With LDA, we obtain for Au_Pd (site 1 of 4) in NbPd8Ti2 (space group P-1, #2) (1 of 24 replaced) a density of states within about 0.4 eV of the Fermi level of 0.595 states/eV per atom. With PBEsol, we obtain for FeGaHf4 (space group P4/mcc, #124) a lowest optical phonon at the zone centre (negative if imaginary) of 68.42 cm⁻¹. With r2SCAN, we obtain for Si_As in AsSbSnSr2 (space group P-1, #2) (1 of 6 replaced) a substitution energy of 2.56 eV. Calculations on neutral Pd_Zn in AuPd2Zn (space group P4/mmm, #123) (calculated in a cell of 32 atoms) with BEEF-vdW yield a density of states within about 0.4 eV of the Fermi level of 0.321 states/eV per atom. Calculations on RuOs3Te4Se4 (space group C2/m) with vdW-DF-cx (remark: doubtful: it includes the strain energy of another functional's geometry) yield a formation energy of 0.00 eV/atom. Calculations on ordered Cu2CdSiTe1.5Se2.5 (space group Cm, #8) with PET-MAD-S 1.6 (machine-learned potential) yield a formation energy of -0.28 eV/atom. With r²SCAN+D3(BJ), we obtain for Ag4As3SbSe8 (space group R-3m, #166) a volume of 21.6 Å³/atom. With LDA, we obtain for the (10-10) surface of Y3Pd2Ga3Ge (space group P-62m) (12.7 Å film) a density of states within about 0.2 eV of the Fermi level of 0.504 states/eV per atom. With HSE06, we obtain for Zr_Ta in HfN6Nb3Ta2 (space group P-6m2, #187) (1 of 8 replaced) a density of states within about 0.4 eV of the Fermi level of 0.156 states/eV per atom. With vdW-DF-cx, we obtain for a sheet of H3HgP (space group P21/m, #11) (3L) an ionization potential of 4.85 eV. Calculations on Y_La in LaRuSi2 (space group P21/m, #11) (1 of 8 replaced) with r²SCAN+SOC yield a density of states within about 0.4 eV of the Fermi level of 0.388 states/eV per atom. With r2SCAN, we obtain for CrFePd3Pt3 (space group Amm2, #38) a formation energy of -0.24 eV/atom. With r2SCAN, we obtain for the (110) surface of ordered Hf0.5Ti1.5Mn (space group P4/mmm, #123) (film 8.5 angstroms in thickness) (remark: doubtful: a missing or small moment may come from starting with too little spin, or none) a work function of 4.33 eV. Calculations on neutral Ag_Al in Ag5AlAu2 (space group Pbam, #55) (vs. pure elements, 32 atoms/cell) with PBEsol (remark: doubtful) yield a formation energy of 0.61 eV. Calculations on a (10-10) film of Al3IrNb2 (slab thickness of about 9 Å, indexed in the ordered cell, Al atoms nearest the surface replaced with Ga) with HISS yield a calculated band gap of 0.00 eV. Calculations on ordered Hf0.5Ti1.5NiSi2 (space group Amm2, #38) with r2SCAN yield a transverse speed of sound in a polycrystal of 4.094 km/s and an elastic Debye temperature of 558.1 K. Calculations on neutral As_Al (next to 4 As) in ordered In0.5Al0.5P0.5As0.5 (space group Pmm2, #25) (calculated in a cell of 32 atoms) with r2SCAN yield a mean outward shift of the defect site's first shell of neighbours of 0.136 Å and a largest shift of a host atom of 0.143 Å. Calculations on the (10-10) surface of Cr2W (space group P63/mmc, #194) (film 8.2 angstroms in thickness) with HISS yield a calculated band gap of 0.00 eV. Calculations on Pb substituting for Ga in β-GaS (space group P63/mmc) (25% Pb) with r²SCAN+D3(BJ) yield a lattice constant a of 3.647 Å, a lattice constant c of 15.96 Å and a mean distance from the doped site to its 4 nearest neighbours of 2.756 Å. With HSE06, we obtain for the (10-10) surface of Pt2ZnGe2 (space group P-3m1) (11.2 Å film) a work function of 4.78 eV. Calculations on MgHf2Ir3 (space group P4/mmm) with HSEsol (remark: doubtful) yield a density of states within about 0.2 eV of the Fermi level of 0.292 states/eV per atom. With HISS, we obtain for ordered PbS0.4Se0.2Te0.4 (space group C2/m, #12) a calculated band gap of 1.04 eV. With PBEsol, we obtain for a (001) film of protactinium(IV) chloride (approximately 8 Å thick, with Br on the outermost Cl sites) (remark: doubtful) a work function of 4.48 eV. Calculations on CuMnPt3 (space group Cmcm, #63) with SevenNet-0 (machine-learned potential) (remark: not the ground state) yield a formation energy of -0.20 eV/atom.